PET-MAD-S 1.6 (machine-learned potential) run on ordered Si0.875Ge0.125 in P-43m, biaxial ε_∥ = +1.2%, (001) plane finished: total energy per atom referenced to zero strain = 2.722 meV per atom, average in-plane stress (tensile positive) = 1.723 GPa
PET-OMat-S (machine-learned potential) run on K2ClBr in R-3m, +2.25% biaxial strain in the (0001) plane finished: total energy per atom referenced to zero strain = 2.511 meV per atom, average in-plane stress (tensile positive) = 0.490 GPa
PET-OMat-S (machine-learned potential) run on MoSeTe, sheet, +1.5% uniaxial strain in its plane, at right angles to a shortest lattice vector, other dimensions held finished: total energy per atom referenced to zero strain = 2.186 meV per atom, uniaxial stress as force per unit width (positive for tension) = 1.338 N/m
PET-OMAD-S+D3(BJ) (machine-learned potential) run on ordered In0.5Al0.5N in Cm, uniaxial [010] strain of +3.6%, laterally clamped finished: total energy per atom referenced to zero strain = 13.36 meV per atom, σ_uniaxial (tensile > 0) = 9.193 GPa
EAM (force field) run on Ag2CuAl9 in P4/mmm, +2.4% biaxial strain in the (001) plane, other dimensions held finished: total energy per atom referenced to zero strain = 11.72 meV per atom, average in-plane stress (tensile positive) = 4.375 GPa
MACE-MPA-0 (machine-learned potential) run on Nb2Ti3N5 in R-3m, applied [11-20]–[0001] shear of +2.4% finished: total energy per atom referenced to zero strain = 3.559 meV per atom, shear stress = 4.729 GPa
PET-OMAD-S (machine-learned potential) run on Ga3CdZn2Sc3O12 in Cm, uniaxial [010] strain of -3%, laterally clamped finished: total energy per atom referenced to zero strain = 8.328 meV per atom, σ_uniaxial (tensile > 0) = -7.897 GPa
GGA-PBEsol run on TaZrHf2O8 in Amm2, -4.5% axial strain in the [010] direction finished: total energy per atom referenced to zero strain = 15.62 meV per atom, σ_uniaxial (tensile > 0) = -10.20 GPa
PET-OMat-S (machine-learned potential) run on 14H-SiC in P3m1, -0.75% biaxial strain in the (10-10) plane finished: total energy per atom referenced to zero strain = 2.036 meV per atom, average in-plane stress (tensile positive) = -4.155 GPa
r²SCAN run on ordered Mg0.4Zn0.6O in Cm, biaxial ε_∥ = -1.2%, (001) plane finished: total energy per atom referenced to zero strain = 1.636 meV per atom, average in-plane stress (tensile positive) = -1.762 GPa
PET-MAD-S 1.6 (machine-learned potential) run on Cu5Mo in R-3c, +3% (0001) biaxial strain, out-of-plane dimension fixed finished: total energy per atom referenced to zero strain = 25.92 meV per atom, average in-plane stress (tensile positive) = 10.49 GPa
r²SCAN run on wurtzite ZnTe in P63mc, -1.5% biaxial strain in the (0001) plane finished: total energy per atom referenced to zero strain = 4.591 meV per atom, average in-plane stress (tensile positive) = -1.741 GPa
MACE-MPA-0 (machine-learned potential) run on Ni3Pd2PtSi3 in Amm2, applied [010]–[001] shear of +1.12% finished: total energy per atom referenced to zero strain = 0.313 meV per atom, shear stress = 0.702 GPa
CHGNet 0.3.0 (machine-learned potential) run on ordered Si0.375Ge0.625 in P-43m, biaxial ε_∥ = +1%, (001) plane finished: total energy per atom referenced to zero strain = 0.259 meV per atom, average in-plane stress (tensile positive) = 0.227 GPa
MACE-MPA-0+D3(BJ) (machine-learned potential) run on Ge3Si3N8 in R3, -3.6% biaxial strain in the (0001) plane finished: total energy per atom referenced to zero strain = 43.23 meV per atom, average in-plane stress (tensile positive) = -18.74 GPa
GGA-PBE run on YSc2InN4 in I4/mmm, -2.4% uniaxial strain along [110] finished: total energy per atom referenced to zero strain = 7.091 meV per atom, σ_uniaxial (tensile > 0) = -7.407 GPa